clean Mo(110) versus β-Si3N4(0001) with surface densities of 6.0 nm⁻² OH and 6.0 nm⁻² NH, initial uptake of MoCl5 after the inhibitor ethanol (100 Pa; a full layer wherever it stays), precursor supplied at 10 Pa; transition-state theory on r²SCAN+rVV10 (no better than guessing on published processes) (remark: this method missed its lab check on sticking probabilities; first steps on ideal surfaces, not a film's selectivity; the slab has a lower form; this approach missed its lab check on selectivity; uptake on Mo(110) is rough; uptake on hydroxylated Si3N4 may be too high); log10 of the uptake rate on Mo(110) over that on hydroxylated Si3N4 (400 °C): 4.8; log10 of the uptake rate on Mo(110) over that on hydroxylated Si3N4 (550 °C): 4.7